DFT results

Within MGGAC, iron incorporated on the palladium sublattice in a sheet of PdGeS<sub>3</sub> (substitution level 1/4) is found to have a calculated energy separation between the highest filled and lowest empty states of 0.230 eV.
Within DFT (LDA), the (100) surface of tetragonal Pt<sub>2</sub>BaAs<sub>2</sub> [I4/mmm] (4.5 Å slab) is found to have a work function Φ of 3.52 eV.
Within DFT-r2SCAN, hexagonal AuTi<sub>4</sub>SbN<sub>2</sub> [P-6m2] is found to have a DOS within ~0.4 eV of E<sub>F</sub> of 0.678 states/eV per atom.
The (11-20) surface of rhombohedral NiGeO<sub>3</sub> [R-3] (9.9 Å slab) was studied in r2SCAN+rVV10 (remark: doubtful: it includes the strain energy of another functional's geometry), where its γ<sub>surf</sub> equals 1.91 J/m2.